Calculated properties

formula & space group & system & theory & remark & result \\
\hline
tetragonal CoMg₃In & #123 & - & HSE & doubtful: the cell and its end members may not have kept one structure & energy of mixing ΔE_mix (reference states: CoIn₄ and CoMg₄, both in space group Pm3̄m) -64.02 meV atom⁻¹ \\
cubic InNiGe(110) slab & #216 & 8.4 Å thick film & GGA-PBEsol & - & electron work function 4.54 eV \\